Simulation summary

HSE06 ΔSCF on r2SCAN+rVV10 geometries gives a C atom (bonded to 2 H, N and C; C-N 1.46 Å, C-C 1.53 Å; one of 3 alike) of intact adsorbed Hf(NEtMe)4 on β-Si$_{3}$N$_{4}$ (0001) surface without adsorbates (at a coverage of 0.67/nm²) (remark: its lab check passed, but had no case like this; the surface is metastable, as it has a lower form; partly dissociated, with a bond stretched by over 18%) a core-level C 1s binding energy (from the vacuum level of the adsorbate-free surface, calibrated to one measured line) of 291.27 eV.